{"compound": "CH3CH2C(O)CHCCHC_ads on ruthenium (0001)", "method": "rev-vdW-DF2", "net Bader charge of the adsorbate [e]": -1.21, "work-function difference between the surface with and without the adsorbate, one adsorbate per 1.02 nm² [eV]": -0.77, "highest harmonic wavenumber of the adsorbate [cm⁻¹]": 3022}
{"compound": "amorphous InGaZnO4 of low density (5.53 g/cm³)", "system": "Ga atom (bonded to 4 O; 2.48 Å from the defect) at an O vacancy (charge +2; the missing O was bonded to 3 In and 1 Ga; nearest metals In at 1.7 Å, Ga at 2.5 Å, In at 2.5 Å, In at 2.6 Å and Zn at 3.0 Å)", "method": "DFT (r2SCAN)", "remark": "such values missed their lab check; a learned potential made the glass; includes a lasting rearrangement of the glass", "C_Q (e²qQ/h) of ⁷¹Ga [MHz]": 19.9, "quadrupolar asymmetry": 0.72}
{"compound": "conversion of adsorbed CH3NCH and adsorbed oxygen into adsorbed CH3NC and adsorbed OH on Mo(321)", "method": "harmonic transition-state theory on RPBE//rev-vdW-DF2", "lg(kf/s⁻¹) at 200 °C, site-normalised, unit coverages": -0.5, "lg(kf/s⁻¹) at 300 °C, site-normalised, unit coverages": 1.9, "lg(kf/s⁻¹) at 400 °C, site-normalised, unit coverages": 3.5, "log₁₀(k_−1/s⁻¹), reverse step, per site with θ = 1 for each reacting adsorbate, T = 300 °C": 3.2}
{"compound": "the gas-phase reaction AlMeCl2 → AlCl2 + Me", "method": "PBE0-D3(BJ)", "Al-L bond length in the reactant (L = leaving ligand, bound through C) [angstrom]": 1.927, "Wiberg-Mayer bond order to the leaving group (total)": 0.84, "inverse compliance constant of the breaking bond [N/m]": 249, "net Bader charge on the leaving group in the reactant [e]": -0.70, "unrelaxed electronic dissociation energy [kJ/mol]": 384}
{"compound": "gaseous Ni(allyl)", "system": "name: (allyl)nickel", "method": "B2GP-PLYP-D3(BJ)//ωB97X-D3(BJ)", "remark": "not checked against measurements", "VIE [eV]": 6.99, "adiabatic ionization energy [eV]": 6.29, "E(neutral) − E(anion) with both at the neutral equilibrium geometry [eV]": 0.67, "adiabatic electron affinity (EA_a) [eV]": 0.69, "vertical photodetachment energy of the anion [eV]": 0.76}
{"compound": "fourth transition state in the aqueous cleavage of the Si-N bond of Si(NH2)3-N(CH3)SiH3 (a cluster model of SiCN) by acid hydrolysis with H3O⁺", "system": "3 further explicit waters, etchant at 1 mol/L, associative path; at this point: Si-O forms and 2 H transfers", "method": "ωB97M-V/SMD//B3LYP-D4", "WBI(Si–N_leaving)": 0.68, "q_IAO(central Si) [e]": 1.71, "charge of the departing N atom in the intrinsic atomic orbital basis [e]": -1.01, "Si-O Wiberg bond order (forming bond)": 0.33}
{"compound": "Si3H8* dissociation into SiH3SiH2SiH2* and H* on the Si-terminated C49-TiSi2(021) surface (a < c < b)", "method": "RPBE//rev-vdW-DF2", "remark": "the barrier may be too low, as DFT didn't follow the whole path", "ETS − E(gas-phase reactant) [eV]": 0.49}
{"compound": "gas-phase dissociative electron attachment e⁻ + TaMe4 → TaMe3⁻ + CH3", "method": "r2SCAN-D4//ωB97X-D3(BJ)", "remark": "not checked against measurements; a structure keeps a stray imaginary mode; a ground state's spin is unsure", "reaction threshold energy from thermochemistry at 0 K [eV]": 2.71}
{"compound": "decomposition of adsorbed CH3C(CH2)N to adsorbed CH3CN and adsorbed CH2 on Ni/Si-terminated NiSi(111)", "method": "optB88-vdW//rev-vdW-DF2", "remark": "not checked against measurements", "surface reaction energy ΔE, each adsorbate in its own cell [eV]": 0.11}
{"compound": "amorphous mixed oxide of indium, gallium and zinc in the atomic proportions 3:1:2", "system": "O atom (bonded to 2 In and 2 Zn at 1.89 to 2.64 Å), melt-quench model no. 7, without defects", "method": "DFT (r2SCAN)", "remark": "such values missed their lab check; a learned potential made the glass; the sign means little, as η is near 1", "oxygen-17 quadrupolar coupling C_Q [MHz]": 1.42, "quadrupolar asymmetry": 0.98}
{"compound": "4.5×10²⁰ cm⁻³ Bi-doped SiC (polytype 3C, F-43m, C-site dopant fraction 0.926%)", "system": "periodically doped with neutral impurities, r2SCAN cell parameters from before doping, excluding SOC", "method": "LAK on r2SCAN geometries", "remark": "the same calculation in HSE06 missed its lab check; the mass is rough, as the band is strongly mixed", "optical effective mass of electrons m*_opt [m₀]": 0.333, "unscreened plasma frequency [eV]": 1.36}
{"compound": "a-HfO2 slab with 6.7 surface OH per nm²", "system": "reaction [C4H10O3P]H* + Hf(NMe2)4 → [C4H10O3P]Hf(NMe2)3* + HNMe2 (Hf(NMe2)4 = tetrakis(dimethylamido)hafnium) at a full inhibitor layer of butylphosphonic acid (bound by BuPO3H2 + OH* → PC4H10O3* + H2O; 3.3 per nm²), surface cell area 1.19 nm², p = 10 Pa", "method": "transition-state theory on rev-vdW-DF2//r2SCAN+rVV10", "remark": "not checked against measurements; from a constrained structure, not a true saddle; one patch of a glass that a learned potential made; the separated products may be too high; the top may be a constrained point on the way into the layer; with estimated vibrations", "log10 of the site-normalised net rate (s⁻¹) at 150 °C, parallel reactions not considered": -5.6, "log10 of the site-normalised net rate (s⁻¹) at 250 °C, parallel reactions not considered": -6.0, "log10 of the site-normalised net rate (s⁻¹) at 350 °C, parallel reactions not considered": -6.3}
{"compound": "7.6×10²⁰ cm⁻³ As-doped SiC (polytype 3C, F-43m, Si-site dopant fraction 1.56%)", "system": "periodically doped with neutral impurities, r2SCAN cell parameters from before doping, excluding SOC", "method": "LAK on r2SCAN geometries", "remark": "not checked against measurements", "Fermi level referenced to the CBM in the charged, jellium-compensated undoped cell with as many conduction electrons [eV]": 0.411}
{"compound": "F_O in the TiN(001)/a-SiO2/TiN(001) stack with 1.7 excess O per nm²", "system": "2.0 Å from the outermost electrode layer at interface 1, site with 2 Si + 1 Ti nearest neighbours, areal density 8.6×10¹³ cm⁻²", "method": "hybrid DFT (HSE06)", "remark": "one site in one model; not checked against measurements", "formation energy with the electron reservoir at the electrode Fermi level and F2 and O2 molecules as the atomic reservoirs [eV]": 0.78}
{"compound": "the gas-phase dissociative ionization e⁻ + Ti(NH2) → Ti⁺ + NH2 + 2 e⁻", "method": "r2SCAN-D4//ωB97X-D3(BJ)", "remark": "not checked against measurements", "reaction threshold energy from thermochemistry at 0 K [eV]": 10.11}
{"compound": "atomic Ir adsorbed on Ir(111)", "method": "RPBE//rev-vdW-DF2", "remark": "the same calculation in rev-vdW-DF2 missed its lab check", "E_f vs. bulk Ir [eV]": 1.72}
{"compound": "H-terminated Si(100)-(2×1) (one H per dimer atom)", "system": "band of the symmetric Mo-Cl stretch of Cl bonded to Mo (mixed with the motion of the slab's own bonds; one mode per cell) at the reacting site after the step Si-H* + MoCl5 → Si-MoCl4* + HCl, 1.2 nm² per periodic cell", "method": "rev-vdW-DF2", "remark": "the product may have lower forms", "d_avg of the bonds involved in the stretching mode [angstrom]": 2.266}
{"compound": "glassy Al2O3", "system": "reaction Al-O + H2O → Al-OH + H-O of one molecule with one Al-O bond, for one representative 1.78 Å Al–O bond, attacked Al coordinated by 5 O, leaving O by 3 Al, at 129° and 136° to the breaking bond", "method": "r2SCAN+rVV10", "remark": "this method missed its lab check on reaction energies; a learned potential made the glass; other bonds change too; the search is unsure in glasses with a metal; the attacked bond doesn't fully break", "reaction free energy ΔG (T = 25 °C, p = 1 bar for each gas) [eV]": 0.92, "reaction free energy ΔG (T = 400 °C, p = 1 bar for each gas) [eV]": 1.61, "reaction free energy ΔG (T = 900 °C, p = 1 bar for each gas) [eV]": 2.51}
{"compound": "oxidative attack of peracetic acid on the Ge–Si bond of Ge(SiH3)F2–SiH3 (a cluster mimicking SiGe) in aqueous medium", "system": "stepwise oxidative pathway, 1 M etchant, 3 added explicit waters", "method": "ωB97M-V/C-PCM//B3LYP-D4", "remark": "this method missed its lab check; ωB97M-V's barriers for Ge and SiGe are far above those from measured etch rates", "activation free energy at 25 °C (largest rise from the reactants or any earlier minimum) [kJ/mol]": 74.1, "log10(k_Eyring/s⁻¹) per bond at 25 °C with 1 mol/L etchant": -0.2}
{"compound": "ligand exchange reaction [Cr(H2O)6]³⁺ + C2H3O2⁻ → [Cr(C2H3O2)(H2O)5]²⁺ + H2O in water", "system": "ligand, in any protonation state: acetate", "method": "PBE0-D3(BJ)/SMD//B3LYP-D4 with 12 explicit outer waters", "remark": "the same calculation in ωB97M-V/SMD missed its lab check; the method's mean absolute error on like measurements is 2.2 log units", "decadic logarithm of the complexation constant at 25 °C": 5.1}
{"compound": "vapor-phase oxidative addition (OA) step Mo(CO)5 + SiH2Cl2 → MoH(SiHCl2)(CO)5", "method": "ωB97X-D3(BJ)", "Hirshfeld charge of Mo in the first reactant [e]": 0.27, "Si–H interatomic distance for the bond undergoing reaction in the second reactant [angstrom]": 1.47, "Mayer bond order of the reacting Si-H bond in the second reactant": 0.94, "q_Hirshfeld(Si) in reactant 2 [e]": 0.35}
{"compound": "W_4 cluster on the clean α-MoO3(010) surface", "system": "best structure from the search, no reaction with the substrate", "method": "rev-vdW-DF2", "remark": "the same calculation in r2SCAN+rVV10 missed its lab check; an atom lies within the surface; a larger cell may hold a lower, longer shape; rests on an intact structure that is metastable against reacting with the surface", "energy per atom relative to the bulk metal [eV]": 1.36, "cluster binding energy per atom with respect to atoms in vacuum (> 0 if bound) [eV]": 7.38, "E_frag (2 + 2 atoms, fragments adsorbed) [eV]": -0.27}
{"compound": "methylated a-SiO2 slab modeling SiOCH, bearing 2.8 Si-CH3 groups and 1.4 OH groups per nm²", "system": "RuO4 adsorbed on a full inhibitor layer of bis(dimethylamino)dimethylsilane (bound by SiMe2(NMe2)2 + H* → SiC4H12N* + C2H7N; 0.7 per nm²), in-plane cell area 1.45 nm²", "method": "HSE06-D3(BJ)//r2SCAN+rVV10", "remark": "not checked against measurements; one patch of a glass that a learned potential made; the slab may have a lower form", "molecular ΔE_ads (negative for binding) [eV]": -0.48}
{"compound": "carbon (C)", "space_group": "Fd-3m, cubic", "system": "interstitial potassium", "method": "r2SCAN with HSE06 band edges", "remark": "the carriers may be the host's own; a lower state may be missing; not converged with the cell's size; the host's gap may be too narrow", "(+1/0) thermodynamic transition level above the valence band edge [eV]": 2.77, "(+1/0) thermodynamic transition level below the conduction band edge [eV]": 2.53}